DFT results

SiGe(100) slab (#5), H-passivated thin film, t = 7.9 Å / r2SCAN meta-GGA / electron affinity 3.21 eV
BaAuZn2Ge (barium gold zinc germanide) (#107), substitutional silver impurity at the gold site, 1 of 5 replaced / r2SCAN+SOC / substitution energy 0.90 eV